DFT results

Within r²SCAN, cubic HgF2 is found to have a maximum phonon frequency at Γ (simulation cell) of 374.9 cm^-1.